compound; space group; case; method; result
CaO; Fm-3m; in tension along [110], other stresses relaxed; r²SCAN; lowest phonon frequency at 15% tensile strain (small-supercell wavevectors, translational modes excluded, negative if imaginary) 0.55 THz
Al3Ru2; No. 139; Os2Al3-type, (001)[010] shear, other stress components relaxed; r²SCAN; minimum phonon frequency over q-points commensurate with a small supercell at a shear strain of 17.5% (excluding acoustic modes at Γ, imaginary given as negative) 1.79 THz